{"compound": "the first transition state in the aqueous cleavage of the In-N bond of In(NH2)2(NH3)-NHIn(NH2)2(NH3) (a cluster model of InN) by HF", "system": "3 further explicit waters, etchant at 1 mol/L, a path on which the metal first binds the new group; at this point: In-F forms", "method": "ωB97M-V/SMD//B3LYP-D4", "Wiberg bond order between the central In and the leaving N": 0.46, "q_IAO(central In) [e]": 1.44, "q_IAO(leaving N) [e]": -1.00, "Wiberg bond index of the forming In–F bond": 0.13}